Calculated properties

F-43m InP with [Ge_In] = 1.2×10²¹ cm⁻³ (6.25% of In sites), non-SOC calculation, ordered array of charge-neutral dopants, undoped r2SCAN+rVV10 cell parameters by LAK on r2SCAN geometries (remark: not checked against measurements; its carriers are neither clearly free nor bound; the conduction band edge is ill-defined) -> shift on doping of the lowest level into which the conduction band edge splits (majority spin) -0.443 eV, spectral weight of the lowest level into which the conduction band edge splits (majority spin) 71 %, shift on doping of the second-lowest level into which the conduction band edge splits (majority spin) 0.630 eV, spectral weight of the second-lowest level into which the conduction band edge splits (majority spin) 27 %
one Cr atom on suspended single-layer 1T-HfSe2 with a closest-spaced pair of V_Se, one per face by r2SCAN+rVV10 (remark: this method missed its lab check; the empty opening is metastable) -> binding energy (at its deepest site, against the free atom, positive if bound) 2.71 eV, energy relative to the free atom (at the transition state for passing through) -1.58 eV, energy relative to bulk Cr (at its deepest site) 1.04 eV, energy relative to bulk Cr (at the transition state for passing through) 2.17 eV, energy relative to an adatom on the pristine sheet (at its deepest site) -0.53 eV, energy relative to an adatom on the pristine sheet (at the transition state for passing through) 0.60 eV